cubic ordered GaSb0.75As0.25 in No. 215 by revPBE+D3(BJ) (remark: doubtful: it includes the strain energy of another functional's geometry) => ΔHf -0.12 eV atom⁻¹
hexagonal AlSe4Ta in No. 187 by PBE+D3(BJ) (remark: doubtful) => DOS near EF (about ±0.4 eV) 0.687 states/eV per atom